Calculated properties

| formula | symmetry | case | functional | remark | energy barrier to migration with the cell volume changed hydrostatically by -1.5% [eV] | energy barrier to migration with the cell volume changed hydrostatically by +1.5% [eV] | diffusion barrier at -2% equibiaxial strain in the (001) plane [eV] | diffusion barrier at +2% equibiaxial strain in the (001) plane [eV] | migration barrier Em, uniaxially stressed along [100] to -1% strain [eV] | migration barrier Em, uniaxially stressed along [100] to +1% strain [eV] |
|---|---|---|---|---|---|---|---|---|---|---|
| rutile GeO2 | P42/mnm | W migration by the vacancy mechanism, path: the lowest for long-range travel along one line, on Ge's site, paired with a vacancy of Ge, charge -2 | r²SCAN | not checked against measurements | 4.795 | 4.448 | 4.859 | 4.316 | 4.647 | 4.576 |